First-principles data

Crystal & Space group & Case & Method & Remark & Result \\
\hline
Mn4Ir3Al4 & P4/mmm & (112) surface & r2SCAN meta-GGA & - & surface energy 1.97 J/m² \\
Co2Rh & Pnma & - & r2SCAN meta-GGA & - & energy of formation -0.02 eV per atom \\
BaGa3SbO5 & Cm & - & r2SCAN meta-GGA & - & volume 18.3 Å³ per atom \\
Tm2OsTe & P63/mmc & - & DFT (PBEsol) & 4f moments left out & net moment 0.00 μB per atom \\
MoO & P-1 & - & r2SCAN meta-GGA & - & volume 12.0 Å³ per atom \\
CoInIrS4 & Cm & - & r²SCAN+rVV10 & - & net moment 0.14 μB per atom \\
Cu4O4TeS & P4/mmm & - & r²SCAN+rVV10 & the magnetic order is undecided & largest atomic moment 0.27 μB; magnetisation 0.15 T; size of the spin polarisation at Fermi level 70 %; lead of parallel spins over the best other order 1 meV per magnetic atom \\
Mg3GaN3 & C2/m & (100) surface & r2SCAN meta-GGA & - & surface energy 0.86 J/m² \\
CoPd2Te2 & Ibam & - & DFT (PBEsol) & - & bulk modulus 125 GPa \\
Ag2MgSnS4 & P-42m & - & r2SCAN meta-GGA & - & density 4.24 g/cm³; energy above competing phases 22 meV/atom; cohesive energy 3.47 eV/atom \\
Li3O & P-3m1 & - & r2SCAN meta-GGA & - & energy of formation -1.47 eV per atom \\
Sr3As4O12I2 & R-3 & - & r²SCAN+rVV10 & - & shear modulus 27.5 GPa; Young's modulus 69.4 GPa \\